Simulation summary

Calculations on an InAlSe3(110) slab (space group Cc) with r2SCAN yield a surface energy of 0.4 J/m².